monoclinic zirconium(IV) oxide (space group P2_1/c), Ta–La complex (Ta_Zr–La_Zr), charge -1, spin 1/2, about C1 symmetry, nucleus: O with 3 Zr at 2.09 to 2.36 Å, 1 Ta at 2.23 Å and 1 O at 2.39 Å, 2.23 Å from the atom with the most spin / HSE06 (remark: the sign means little, as η is near 1) / nuclear quadrupole coupling constant of ¹⁷O 1.33 MHz / EFG asymmetry parameter η 1
reaction Rh(acac)(CO)2* → Rh(CH3C(O)CHC(CH2)O)(CO)2* + H* on Rh(100), acac: acetylacetonate / r²SCAN+rVV10//rev-vdW-DF2 (remark: the same calculation in rev-vdW-DF2 missed its lab check) / ETS − EIS, with the adsorbed reactant as initial state 0.51 eV / ETS relative to the gas-phase reactant -4.37 eV
wurtzite zinc monoxide, substitutional Se impurity at the O site (Se_O), total magnetization (μB): 1 for q = +1, 0 for q = 0 / DD-r²SCAN (remark: such values missed their lab check) / emission bandwidth at 0 K for electron capture by a center of charge +1 0.39 eV
polar o-phase (Pca21) Hf0.5Zr0.5O2 (100) film with 6 layers of metal ions and vacuum on both sides, polar along c, Hf and Zr alternating plane by plane, 1×2 supercell, clean, 1 Be replacing Hf and 1 missing O per 51 Å² cell, dopants placed in the surface cation layer of the face that had the lower vacuum level prior to doping / r²SCAN+rVV10 (remark: not checked against measurements; the k-mesh can miss a band edge) / ionization potential, face with the higher vacuum level before doping 7.58 eV / ionisation energy at the face with the lower vacuum level before doping 7.38 eV / electron affinity at the face with the higher pre-doping vacuum level 3.51 eV / EA of the face with the lower vacuum level before doping 3.30 eV / calculated E_gap (counting any surface states) 4.08 eV
SiCl3F(ads) → SiCl3(ads) + F(ads) on CoSi2(110) with mixed Co/Si termination / r²SCAN+rVV10//rev-vdW-DF2 (remark: the same calculation in rev-vdW-DF2 missed its lab check; the path may rise further; only an estimate, as no saddle converged) / ETS − EIS, with the adsorbed reactant as initial state 0.71 eV / ETS relative to the gas-phase reactant 0.23 eV
hydroxylated MgO(111), with 13.1 bridging OH per nm², band of the symmetric C-H stretch of CH3 bonded to N (one mode per cell) at the reacting site after the step O-H* + Hf(NMe2)4 → O-Hf(NMe2)3* + HNMe2, 0.9 nm² surface cell / rev-vdW-DF2 (remark: not checked against measurements; the product may have lower forms) / IIR per cell (E ⊥ surface) 34 km/mol
hexagonal La2O3 (space group P-3m1), Ti on La's site / HSE06 (remark: less sure for a partly filled d or f shell; r2SCAN misplaces the host's 4f levels; a charge may not be stable; the host's gap may be too narrow; this method missed its lab check) / (4-/2-) transition level below the conduction band 0.08 eV
SiO2, recoiling Si atom, α-quartz structure, bonded to 4 O, 180-atom cell at 0 K, kicked about 3° off [11-20], 56° from pointing at a bonded neighbour, on a line that passes 0.3 Å from the Si atom 4.9 Å ahead, one trajectory after a recoil of 35.7 eV / r²SCAN molecular dynamics / displacement of the primary knock-on atom from its lattice site at 415.09 fs 1.26 Å